Calculated properties

rocksalt LuBi (No. 225), +1.6% uniaxial deformation along [111], cell otherwise fixed by WC => density of states within about 0.2 eV of the Fermi level 0.151 states/eV per atom, mean Fermi velocity 7.653 10⁵ m/s, energy relative to the unstrained cell 2.210 meV/atom, uniaxial stress, positive in tension 1.472 GPa
GaSe (No. 225) by LDA => density of states within about 0.2 eV of the Fermi level 0.400 states/eV per atom, mean Fermi velocity 10.19 10⁵ m/s
Pb2HfNbO6 (No. 225) by PBEsol => density of states within about 0.2 eV of the Fermi level 0.412 states/eV per atom
A7 Sb, under biaxial strain of -2% in the (0001) plane by PBE+SOC (remark: doubtful) => density of states within about 0.2 eV of the Fermi level 0.153 states/eV per atom
ordered Nb0.5Ta0.5VSi2 (No. 47) by WC => density of states within about 0.2 eV of the Fermi level 0.593 states/eV per atom
ordered Ga0.5Al0.5Sb (No. 8), under biaxial strain of -2% in the (001) plane by AM05 => density of states within about 0.2 eV of the Fermi level 0.383 states/eV per atom, energy relative to the unstrained cell 7.021 meV/atom, mean in-plane stress, positive in tension -2.494 GPa
FeCo7 (No. 123), -1.5% uniaxial deformation along [100], cell otherwise fixed by vdW-DF-C09 => density of states within about 0.2 eV of the Fermi level 1.177 states/eV per atom, spin polarisation near the Fermi level -53.46 %, largest spin moment on one atom 2.516 μB
Fe2PtNi (No. 47), uniaxial strain ε = -1.2% along [010] by PBEsol => density of states within about 0.2 eV of the Fermi level 0.644 states/eV per atom, mean Fermi velocity 3.988 10⁵ m/s, spin polarisation near the Fermi level -40.95 %, largest spin moment on one atom 2.665 μB, energy relative to the unstrained cell 1.157 meV/atom, uniaxial stress, positive in tension -2.414 GPa
ZnSiPSb (No. 25) by r2SCAN+D3(BJ) => density of states within about 0.2 eV of the Fermi level 0.158 states/eV per atom, mean Fermi velocity 3.497 10⁵ m/s
Re2Cr (No. 164), under biaxial strain of +1.2% in the (10-10) plane by r2SCAN => density of states within about 0.2 eV of the Fermi level 1.007 states/eV per atom
GaSbTe3 (No. 71) by PBE => density of states within about 0.2 eV of the Fermi level 0.384 states/eV per atom
KLaNb2O6 (P4/mmm) by AM05 => density of states within about 0.2 eV of the Fermi level 0.280 states/eV per atom
FeRhNi2 (Pmm2), on the lattice of FeCoNi2 by LDA => density of states within about 0.2 eV of the Fermi level 1.137 states/eV per atom, spin polarisation near the Fermi level -7.53 %, largest spin moment on one atom 2.640 μB
MoRe6Co (No. 187), under biaxial strain of +3% in the (11-20) plane by PBEsol (remark: doubtful: the average over energy may be far from the value at the Fermi level itself, and can even change the other way) => density of states within about 0.2 eV of the Fermi level 0.928 states/eV per atom
NbTi2VSi4 (No. 25) by LAK (remark: doubtful: the k-mesh, or the interpolation on it, may be too coarse) => density of states within about 0.2 eV of the Fermi level 0.503 states/eV per atom
WReS2Se2 (P-6m2) by PBE+D3(BJ) => density of states within about 0.2 eV of the Fermi level 0.374 states/eV per atom